RPBE run on Cu2NiCo [P4mm] finished: calculated Eg = 0.0 eV
PBE0+D3(BJ)-ATM run on chalcopyrite copper aluminum diselenide finished: calculated Eg = 2.8 eV [experimental value: band gap 2.67 eV (chalcopyrite, 298 K)]
r2SCAN run on Hf2GeSiO8 [I-4] finished: calculated Eg = 5.2 eV
PBEsol run on TaZrGe2 [Pmmm] finished: calculated Eg = 0.0 eV